DFT results

Task: estimate the DD-PBE0 on HSE06 geometries result for a F–H defect pair (F_O–H_i) in HfZrO4 (Pc) (polar orthorhombic phase, Hf and Zr in alternate (001) planes, charge +1, spin 1/2, on the O site with 1 Hf and 2 Zr at a mean 2.11 Å, about C1 symmetry, nucleus: Hf with 7 O at 2.04 to 2.27 Å, 3.22 Å from the atom with the most spin) (remark: this charge is never the stable one).
Answer: Voronoi spin population of the atom 0.091 electrons

Task: estimate the RPBE ΔSCF on r2SCAN+rVV10 geometries result for an S atom (bonded to H and C, and to Ni of the surface) of intact adsorbed BuSH on clean NiAl(110) (surface coverage 1.08 nm⁻²) (remark: its lab check passed, but had no case like this).
Answer: BE(S 2p3/2) relative to the Fermi edge with single-line experimental calibration 163.63 eV

Task: estimate the rev-vdW-DF2//r2SCAN+rVV10 result for the reaction HfCp(NMe2)3 → C11H22HfN3* + H* (by C-H scission; HfCp(NMe2)3 = (cyclopentadienyl)tris(dimethylamido)hafnium) at a full inhibitor layer of 2,2,6,6-tetramethyl-3,5-heptanedione (enol) (bound by Hthd → C11H19O2* + ½ H2; 1.3 per nm²), less one molecule per cell, on clean (110) facet of W (in-plane cell area 1.48 nm²) (remark: not checked against measurements).
Answer: apparent activation energy relative to the separated reactants -1.82 eV, ΔE‡ (from the adsorbed state) 0.41 eV, transition-state destabilization by the inhibitor (positive if raised), inhibited minus uninhibited surface at their respective best sites 0.85 eV and reaction energy before product desorption, relative to the separated reactants -2.99 eV

Q: What does transition-state theory on r2SCAN+rVV10 give for the reaction Cl* + aniline → NHPh* + HCl on Cl-capped silicon (100)-(2×1) surface, one Cl on each atom of the dimers (at a gas pressure of 10 Pa, in a 1.18 nm² simulation cell) (remark: this method missed its lab check on sticking probabilities; the saddle may be that of another motion)?
A: The base-10 logarithm of the per-site net rate in s⁻¹ at 150 °C, assuming no competing reactions is -6.5, the base-10 logarithm of the per-site net rate in s⁻¹ at 250 °C, assuming no competing reactions is -5.5, the base-10 logarithm of the per-site net rate in s⁻¹ at 350 °C, assuming no competing reactions is -4.8 and the base-10 logarithm of the per-site net rate in s⁻¹ at 450 °C, assuming no competing reactions is -4.3.

Task: estimate the transition-state theory on CCSD(T)//PBE0-D3(BJ) with Lindemann falloff result for the gas-phase reaction Al(CH3)ClF → AlF + CH3Cl (remark: the same calculation in ωB97M-V missed its lab check on main-group rates; a large T1 diagnostic; a bond opens before this saddle, over an unknown barrier).
Answer: log10 of an upper bound on the rate constant in s⁻¹ at 300 °C, in 100 Pa of N2 -26.4

Q: What does r2SCAN give for t-phase HfO2 (P42/nmc) with 6.25% Y (cation-site basis) and 1.56% compensating O vacancies (O-site basis) (in-plane lattice fixed to the polar phase's (111) plane at +1% biaxial strain, most stable orientation of this phase, one Hf30Y2O63 special quasirandom structure) (remark: not checked against measurements; the tetragonal cell is distorted, and is tetragonal only on average)?
A: The one third of the trace of the optical dielectric tensor is 4.64.

Q: What does DLPNO-CCSD(T)/CBS//B3LYP-D4 plus ωB97M-V/SMD solvation with no outer waters give for the complexation equilibrium [Zn(NH3)4]²⁺ + NH3 ⇄ [Zn(NH3)5]²⁺ in water (remark: the same calculation in ωB97M-V/SMD missed its lab check; the method's mean absolute error on like measurements is 9.5 log units)?
A: The log K for binding at 25 °C is -2.7.

Task: estimate the HSE06 on r2SCAN geometries result for a Zn atom (bonded to 4 O; 3.89 Å from the defect) at interstitial H (charge -1; as a hydroxyl; nearest metals Ga at 2.4 Å, Zn at 2.5 Å, Zn at 2.5 Å, In at 2.6 Å and In at 3.1 Å) in a-InGaZnO4 at a low density of 5.24 g/cm³ (remark: such values missed their lab check; a learned potential made the glass; metals trap two of the electrons, and in HSE06 such forms are almost never as stable as charge +1; includes a lasting rearrangement of the glass).
Answer: nuclear quadrupole coupling constant C_Q of ⁶⁷Zn 29.7 MHz

Task: estimate the r2SCAN result for a Sr-on-Si substitution (Sr_Si) in zinc-blende GeSi.
Answer: unpaired-spin count for q = +1 1, unpaired-spin count for q = 0 0.0, unpaired-spin count for q = -1 1, unpaired-spin count for q = -2 0.0, m_loc(Sr), q = +1, PAW-sphere projection 0.09 μ_B and m_loc(Sr), q = -1, PAW-sphere projection 0.05 μ_B

Q: What does transition-state theory on r2SCAN+rVV10 give for the reaction O-H* + Ru(EtCp)2 → O-Ru(EtCp)* + EtCpH (Ru(EtCp)2 = bis(ethylcyclopentadienyl)ruthenium) at a full inhibitor layer of (diethylamino)trimethylsilane (bound by SiMe3(NEt2) + H* → SiC3H9* + C4H11N; 2.8 per nm²) on amorphous SiO2 surface with an OH density of 4.1 nm⁻² (at a gas pressure of 10 Pa, in a 1.45 nm² simulation cell) (remark: not checked against measurements; from a constrained structure, not a true saddle; one patch of a glass that a learned potential made; the slab has a lower form; with estimated vibrations)?
A: The log10 of the prefactor of the reaction from the adsorbed state in s⁻¹ at 250 °C is 11.1 and the log10 k_fwd (k_fwd in s⁻¹, adsorbed reactant) at 250 °C is -42.2.

Q: What does optB88-vdW//rev-vdW-DF2 give for layer of I adatoms on the Al-terminated (110) surface of Al3Ti (slab cell with a surface area of 1.4 nm²) (remark: not checked against measurements)?
A: The average formation energy per adsorbate at a coverage of 5.7 nm⁻², relative to gas-phase I2 is -1.54 eV and the average formation energy per adsorbate at a coverage of 6.4 nm⁻², relative to gas-phase I2 is -1.48 eV.

Task: estimate the r2SCAN with semicore states result for an O atom (bonded to 2 In and 1 Ga at 1.86 to 2.11 Å) (the higher in coupling of 2 such) in amorphous In-Ga-Zn-O (In:Ga:Zn = 3:2:1) (non-defective cell, melt-quench realization 2) (remark: such values missed their lab check; a learned potential made the glass).
Answer: C_Q (e²qQ/h) of ¹⁷O 5.54 MHz

Task: estimate the scalar-relativistic r2SCAN result for an isolated Pt⁰–Pt⁰ atom pair (lowest state found, referenced to the free atoms) (remark: not checked against measurements; lacks spin-orbit coupling, which matters here).
Answer: interaction energy ΔE_int at 2 Å -2.037 eV and interaction energy ΔE_int at 2.2 Å -3.540 eV

Q: What does LDA on r2SCAN+rVV10 geometries give for Si_Hf at the 180° domain wall on (010) in polar orthorhombic Hf0.5Zr0.5O2 (space group Pca2_1) (with the tetragonal pattern kept and the polar layers in register, cations ordered in planes that alternate along c, at +1% biaxial strain across the polar axis, charge 0, defect at (0, 0, 0) of the non-polar parent's cell, one defect per 53 Å² of wall, wall moving with oxygen staying in its cation tetrahedron) (remark: not checked against measurements)?
A: The pristine-wall migration barrier for the same area of wall is 0.138 eV.

Q: What does r2SCAN give for wz-GaN with a cation-site Y concentration of 16.7% (unstressed, one Ga40Y8N48 SQS, uniform polarity inversion across the flat-layer hexagonal state) (remark: not checked against measurements)?
A: The polarization switching barrier is 365.0 meV per formula unit and the ΔE between final and initial polarization states, E_final − E_initial, with dopants kept on their original sites is 2.7 meV per formula unit.

Task: estimate the optB88-vdW//rev-vdW-DF2 result for the reaction Ru(CH3)(Cp)* → Ru(CH3)* + (Cp)* on Ru(0001) (remark: this method puts whole depositions too far uphill).
Answer: reaction energy relative to isolated adsorbed species, without coadsorbate interactions -0.48 eV

Task: estimate the HSE06 result for an Al monovacancy (V_Al) in theta-Al2O3 (charge -2, spin 1/2, on the Al site with 4 O at a mean 1.77 Å, about Cs symmetry, nucleus: Al with 4 O at 1.75 to 1.77 Å, 4.31 Å from the atom with the most spin, mean of 2 alike) (remark: the isotropic part lacks core polarization).
Answer: a_iso(²⁷Al) 0.72 MHz and axial hyperfine coupling constant b of ²⁷Al with A∥ = a + 2b 0.36 MHz

Q: What does r2SCAN give for an unsupported (100) film with a thickness of 1.12 nm, made of PtSi (Pnma) (conduction along [010] at 300 K, partitioned by atomic-sphere projection weights, slab of 16 atomic layers cleaved to leave Si 0.96 Å above the underlying Pt plane on each face)?
A: The proportion of the total ballistic conductance G_bal in atomic plane 7 from the top (a plane of platinum) is 7.0 % and the proportion of the total ballistic conductance G_bal in atomic plane 8 from the top (a plane of silicon) is 2.1 %.

Q: What does rev-vdW-DF2 give for the reaction Al(CH2CHCH2)(N(CH3)2)2* → Al(N(CH3)2)2* + CH2CHCH2* on Al/Ir-terminated IrAl(110)?
A: The transition-state Al–C bond length for the bond being broken is 2.89 angstrom, the modulus of the imaginary harmonic frequency of the transition structure on a rigid slab is 118 cm⁻¹, the Bader charge on the adsorbate in the transition state (net) is 0.07 e and the ZPE(TS) − ZPE(reactant state) is -0.07 eV.

Task: estimate the rev-vdW-DF2 result for CHNH2(ads) on Ti5Si3(0001) with Si/Ti termination (remark: this method missed its lab check; the program warned about an electronic state).
Answer: E_f [CH4(g)/NH3(g)/H2(g) reference] -0.22 eV

Task: estimate the PBEsol on r2SCAN geometries result for the γ-line for a rigid shift of 1/2[1-11] on the (110) plane of RuAl (Pm-3m) (2% biaxial tensile strain in the plane) (remark: not checked against measurements).
Answer: unstable SFE with both in-plane and out-of-plane relaxation 982 mJ/m²

Q: What does PBEsol ΔSCF on r2SCAN+rVV10 geometries give for a surface Ni atom (bonded to 4 Si, and to Se of the adsorbate; 0.2 Å above the adsorbate-free surface's top heavy atom) beside intact adsorbed H2Se on bare (010) surface of NiSi (space group Pnma, b < a and b < c) (surface coverage 0.89 nm⁻²) (remark: its lab check passed, but had no case like this; the thin slab distorts; the surface is metastable, as it has a lower form; its calibration, in a metal, may not carry over; at best metastable, as a reacted form is lower)?
A: The BE(Ni 2p3/2) relative to the Fermi edge with single-line experimental calibration is 853.00 eV.

Q: What does r2SCAN-D4//ωB97X-D3(BJ) give for the gas-phase dissociative ionization e⁻ + GaMe(SMe) → GaMe⁺ + SMe + 2 e⁻ (remark: not checked against measurements)?
A: The E_th (thermochemical, 0 K) is 9.71 eV.

Q: What does ωB97M-V//PBE0-D3(BJ) give for the gas-phase reaction AlH2(NHMe) → AlH2 + NHMe (remark: not checked against measurements)?
A: The bond dissociation energy at 298 K (as an enthalpy) is 431.1 kJ mol⁻¹, the Gibbs free energy of reaction at 298 K and 1 bar is 382 kJ mol⁻¹, the Gibbs free energy of reaction at 500 K and 1 bar is 348 kJ mol⁻¹ and the Gibbs free energy of reaction at 700 K and 1 bar is 315 kJ mol⁻¹.

Task: estimate the r2SCAN result for (Ca, O)-codoped zb-Al0.67Sc0.33N (Ca on 8.33% of cation sites, O on 8.33% of anion sites) (σ = 0, single SQS configuration, Al28Sc16Ca4N44O4) (remark: not checked against measurements).
Answer: a-axis lattice constant 4.599 angstrom

Q: What does r2SCAN-D4//ωB97X-D3(BJ) give for the fragmentation of an isolated GeCl3(O2CH) molecule into GeCl3⁻ and O2CH upon electron attachment (remark: not checked against measurements)?
A: The E_th (thermochemical, 0 K) is -0.30 eV.

Q: What does r2SCAN-D4//ωB97X-D3(BJ) give for the electron-induced dipolar dissociation of gaseous SbH2(NH2) into SbH2⁺ and NH2⁻ (remark: not checked against measurements)?
A: The E_th (thermochemical, 0 K) is 10.71 eV.

Task: estimate the B2GP-PLYP-D3(BJ)//ωB97X-D3(BJ) result for the gas-phase dissociative electron attachment e⁻ + CaMe2 → CaMe⁻ + CH3 (remark: not checked against measurements).
Answer: E_th (thermochemical, 0 K) 1.17 eV

Q: What does ωB97X-D3(BJ) give for gaseous Mo(CO)(PH3)⁺ (sextet, cation of: carbonyl(phosphine)molybdenum)?
A: The Mo partial atomic charge (Hirshfeld) is 0.48 e, the q_Hirshfeld(CO) is 0.17 e, the Hirshfeld partial charge on the phosphine ligand is 0.35 e, the Hirshfeld spin population on the Mo atom is 4.62, the integrated spin density on the CO ligand (Hirshfeld partitioning) is 0.24 and the Hirshfeld spin population summed over the atoms of the phosphine ligand is 0.15.

Task: estimate the transition-state theory on optB88-vdW//r2SCAN+rVV10 result for the reaction HfCl4 → HfCl3* + Cl* at a full inhibitor layer of 3-hexyne (bound by hexyne → C6H9* + ½ H2; 3.3 per nm²), less one molecule per cell, on bare Mo(110) (1.54 nm² cell, gas at 10 Pa) (remark: not checked against measurements; from a constrained structure, not a true saddle; the rate leaves out the wait in a deeper state, so may be far too fast; the top may be a constrained point on the way into the layer; with estimated vibrations).
Answer: base-10 logarithm of the per-site net rate in s⁻¹ at 150 °C, assuming no competing reactions 1.4, base-10 logarithm of the per-site net rate in s⁻¹ at 250 °C, assuming no competing reactions 1.2 and base-10 logarithm of the per-site net rate in s⁻¹ at 350 °C, assuming no competing reactions 0.1

Q: What does r2SCAN give for an H atom (neighbours In at 1.80 Å (which has 4 O); nearest O at 2.52 and 2.69 Å) at an O vacancy holding one H (charge +1; as H on metal; the missing O was bonded to 3 In and 1 Zn; nearest metals In at 1.9 Å, In at 2.5 Å, Zn at 2.6 Å, In at 2.7 Å and In at 3.3 Å) in amorphous In-Ga-Zn oxide (In:Ga:Zn = 2:1:1) (remark: such values missed their lab check, which had only other elements; a learned potential made the glass; includes a lasting rearrangement of the glass)?
A: The ²H quadrupole coupling C_Q (eQV_zz/h) is 0.043 MHz and the asymmetry parameter η of the electric field gradient tensor is 0.41.

Task: estimate the r2SCAN + Boltzmann transport with a constant mean free path result for hexagonal close-packed Tl (crystal structure from r2SCAN) (remark: not checked against measurements).
Answer: transverse Lorentz-force magnetoresistance Δρ/ρ (mean over three axes, B × MFP = 100 T nm) 1.4 %, transverse Lorentz-force magnetoresistance Δρ/ρ (mean over three axes, B × MFP = 1000 T nm) 29 %, longitudinal orbital magnetoresistance Δρ/ρ at Bℓ = 100 T nm, averaged over three axes 0.66 % and longitudinal orbital magnetoresistance Δρ/ρ at Bℓ = 1000 T nm, averaged over three axes 12 %